Calculated properties

According to HISS, Ca2SnTe3 (P-3m1) has a theoretical VBM–CBM gap of 1.97 eV.
At the r²SCAN level, a neutral vacant niobium site (site 4 of 6) in TaNb₆C₃N₄ (Cm) (42-atom supercell) shows an electronic density of states near the Fermi level (within about 0.4 eV) of 0.377 states/eV per atom.
At the PBEsol level, NaLa₂TlSe₂S₂ (P2/m) shows a K0 of 40 GPa.
According to r²SCAN+SOC, the (001) surface of Pd8GaGe2 (Immm) (17.4 Å film) has a WF of 4.86 eV.